DFT results

Crystal  Symmetry  System  Method  Conduction band minimum below the vacuum level [eV]  measured
tetragonal HfZrO4  I4_1/a  (110) face, 3.6 Å thick  PBEsol  2.49  -
tetragonal Cd3SeTe2  I-4m2  (100) face, 9.0 Å thick  AM05  3.71  -
ZrO2  Pca21  (100) surface, 10.6 Å film  PBEsol  3.55  ZrO2 (phase not stated): electron affinity 2.5 eV
stishovite (SiO2)  P4_2/mnm  (110) face, 11.9 Å thick  PBE  3.98  SiO2 (amorphous): electron affinity 0.9 eV (300 K, approximate)